crystal; case; theory; remark; gallium-71 quadrupolar coupling C_Q [MHz]; η_Q
InGaZnO4 (amorphous, quench rate = 3 K/ps); "Ga atom (neighbours O at 1.87, 1.91, 1.92 and 1.99 Å; H at 1.80 Å; nearest metal Zn at 2.84 Å; 1.8 Å from the defect) at interstitial H (charge -1; as H on metal; nearest metals Ga at 1.8 Å, In at 1.9 Å, Ga at 2.6 Å, In at 2.8 Å and Zn at 3.5 Å)"; DFT-r2SCAN; "such values missed their lab check; a learned potential made the glass; usually not the lowest form at this charge; includes a lasting rearrangement of the glass"; 11.9; 0.73